DFT results

Task: estimate the r2SCAN result for TaTe4 [P4/mcc].
Answer: shear modulus (Hill average) 23.81 GPa, Young's modulus (Hill average) 59.22 GPa, elastic constant C11 84.62 GPa, elastic constant C12 18.57 GPa, elastic constant C13 9.92 GPa and elastic constant C33 100.5 GPa

Q: What does EAM (force field) give for L12 TiAl3 [Pm-3m]?
A: The shear modulus (Hill average) is 57.99 GPa, the Young's modulus (Hill average) is 150.4 GPa, the energy relative to the I4/mmm structure is -14.23 meV/atom, the Poisson's ratio (Hill average) is 0.297, the longitudinal speed of sound in a polycrystal is 7.894 km/s and the transverse speed of sound in a polycrystal is 4.244 km/s.
In experiments on TiAl3 (D0_22, I4/mmm), the Young's modulus is 215.7 GPa. In experiments on TiAl3 (I4/mmm), the Poisson's ratio is 0.18. In experiments on TiAl3 (tI8, I4/mmm), the shear modulus is 93 GPa (polycrystal, average of single-crystal constants).